Calculated properties

formula; symmetry; system; method; remark; result
α-quartz silica; P3₂21; Sn–O defect pair (Sn_Si–Oᵢ), charge +2, spin 1, about C1 symmetry, nucleus: O with 1 O at 1.22 Å and 1 Si at 1.92 Å, 1.22 Å from the atom with the most spin; DD-PBE0 on HSE06 geometries; -; "¹⁷O A_iso -54.3 MHz; ¹⁷O dipolar hyperfine coupling T (A∥ = a_iso + 2T) 34.0 MHz; ¹⁷O quadrupolar coupling constant C_Q -10.4 MHz; Voronoi spin population of the atom 0.700 electrons"
gas-phase reaction Zr(NMe2)3(Me-amd) → Zr(NMe2)3 + Me-amd; -; Me-amd: N,N'-dimethylacetamidinato; a collision-limit estimate on ωB97M-V//PBE0-D3(BJ); not checked against measurements; "upper limit of log10 k∞ (k∞ in s⁻¹) at 200 °C -29.9; upper limit of log10 k∞ (k∞ in s⁻¹) at 300 °C -21.2; upper limit of log10 k∞ (k∞ in s⁻¹) at 400 °C -15.1"